1. Li1 Ni2 Tl1 (P63/mmc, no. 194), Cd dopant on a Li site, 1 in 6: PBEsol density of states within about 0.4 eV of the Fermi level 0.720 states/eV per atom
2. TiNbCN (P-1): vdW-DF-C09 density of states within about 0.4 eV of the Fermi level 0.350 states/eV per atom
3. As1 Ga3 P1 Sb1 (P3m1, no. 156), neutral As-on-P antisite, 24-atom cell: r2SCAN+rVV10 density of states within about 0.4 eV of the Fermi level 0.024 states/eV per atom
4. Bi3 Co1 (Pnma, no. 62): PBE density of states within about 0.4 eV of the Fermi level 0.645 states/eV per atom
5. Ta5Nb (P2/m): r2SCAN density of states within about 0.4 eV of the Fermi level 1.235 states/eV per atom
6. Mn2AgAl (P4/mmm), Cu substituting for Mn, 25% Cu: revTPSS (remark: not the ground state) density of states within about 0.4 eV of the Fermi level 0.647 states/eV per atom, spin polarisation near the Fermi level -43.42 %, net spin moment of the cell 9.068 μB, largest spin moment on one atom 3.315 μB
7. Ba2 Ir1 O4 (I4/mmm, no. 139), neutral O monovacancy (next to 2 Ir), 35-atom cell: PBE density of states within about 0.4 eV of the Fermi level 0.536 states/eV per atom
8. Hf3 N5 Zr2 (C2/m, no. 12), neutral N monovacancy (next to 3 Hf and 3 Zr), 30-atom cell: r2SCAN+rVV10 density of states within about 0.4 eV of the Fermi level 0.311 states/eV per atom
9. C4 Mo3 Ti1 (P-6m2, no. 187): PBEsol density of states within about 0.4 eV of the Fermi level 0.601 states/eV per atom, spin polarisation near the Fermi level 7.74 %, largest spin moment on one atom 0.311 μB
10. Ag1 Se2 Sn1 (R-3m, no. 166): AM05 density of states within about 0.4 eV of the Fermi level 0.284 states/eV per atom
11. C1 Ge5 Sn2 (Pm, no. 6): PBEsol density of states within about 0.4 eV of the Fermi level 0.253 states/eV per atom
12. Ge3 Ni4 Si1 (Pm, no. 6), Al dopant on a Ge site (site 3 of 3), 8.33% Al: rev-vdW-DF2 density of states within about 0.4 eV of the Fermi level 0.315 states/eV per atom
13. C1 Hf4 N3 (Pm-3m, no. 221), Ge dopant on a C site, 1 in 4: MS2 density of states within about 0.4 eV of the Fermi level 0.291 states/eV per atom
14. Al3 Co1 (P4/mmm, no. 123), neutral Co monovacancy, 32-atom cell: LDA density of states within about 0.4 eV of the Fermi level 0.498 states/eV per atom
15. Co1 Cu1 Mn2 Sb2 (R3m, no. 160): PBEsol density of states within about 0.4 eV of the Fermi level 0.351 states/eV per atom, spin polarisation near the Fermi level 60.38 %, largest spin moment on one atom 3.718 μB
16. Ti3CN2 (C2/m): r2SCAN density of states within about 0.4 eV of the Fermi level 0.332 states/eV per atom
17. W2Mo3Si3 (C2/c), Bi substituting for Si (next to 4 Mo, 2 Si and 4 W), 1 in 12: r2SCAN density of states within about 0.4 eV of the Fermi level 0.579 states/eV per atom
18. Hf1 N4 Ti3 (Cmmm, no. 65), Bi dopant on a Ti site (site 1 of 2), 1 in 12: PW91 density of states within about 0.4 eV of the Fermi level 0.428 states/eV per atom
19. C2 Nb1 Si1 (P3m1, no. 156), neutral Si monovacancy (site 2 of 2), 32-atom cell: PBEsol density of states within about 0.4 eV of the Fermi level 0.331 states/eV per atom
20. C3 Ge1 Si4 (P-4m2, no. 115), P dopant on a C site (site 2 of 2), 1 in 12: PBEsol (remark: doubtful) density of states within about 0.4 eV of the Fermi level 0.182 states/eV per atom
21. Co3 Pt1 Si4 (R3, no. 146): TPSS density of states within about 0.4 eV of the Fermi level 0.351 states/eV per atom
22. C1 Si3 (P3m1, no. 156), N dopant on a C site, 1 in 9: PBEsol density of states within about 0.4 eV of the Fermi level 0.239 states/eV per atom
23. Al6 N5 P1 (P3m1, no. 156), neutral Li interstitial, 36-atom cell: r2SCAN+rVV10 density of states within about 0.4 eV of the Fermi level 0.129 states/eV per atom
24. Al4 Cu1 Rh1 (I422, no. 97), Au dopant on a Rh site, 1 in 4: RPBE density of states within about 0.4 eV of the Fermi level 0.405 states/eV per atom
25. Mo1 S8 Ta2 Ti1 (Pmm2, no. 25), neutral Ta monovacancy (site 2 of 2), 24-atom cell: optB88-vdW density of states within about 0.4 eV of the Fermi level 0.585 states/eV per atom
26. S4 V1 W1 (P-6m2, no. 187): r2SCAN density of states within about 0.4 eV of the Fermi level 0.159 states/eV per atom, spin polarisation near the Fermi level -37.65 %, largest spin moment on one atom 0.843 μB
27. Ge3 Si2 Sn1 (P3m1, no. 156), Al dopant on a Sn site, 1 in 4: LDA density of states within about 0.4 eV of the Fermi level 0.116 states/eV per atom
28. B4 Ti1 Zr1 (Immm, no. 71): r2SCAN density of states within about 0.4 eV of the Fermi level 0.114 states/eV per atom
29. tetragonal BaZn2As2, neutral Zn monovacancy, 25-atom cell: r2SCAN density of states within about 0.4 eV of the Fermi level 0.280 states/eV per atom
30. Si1 Sn1 Te1, Ge dopant on a Si site in a sheet, 12.5% Ge: PBEsol density of states within about 0.4 eV of the Fermi level 0.424 states/eV per atom
31. PtSTe (P3m1), Cl substituting for Te, 1 in 9: PBE (remark: doubtful: it relaxed to a cell whose proportions differ from the given one's by over 8%) density of states within about 0.4 eV of the Fermi level 0.314 states/eV per atom
32. Co3 Ir1 Ru1 (Cm, no. 8), Cu dopant on a Ru site, 25% Cu: r2SCAN density of states within about 0.4 eV of the Fermi level 1.017 states/eV per atom, spin polarisation near the Fermi level -32.56 %, net spin moment of the cell 26.95 μB, largest spin moment on one atom 2.028 μB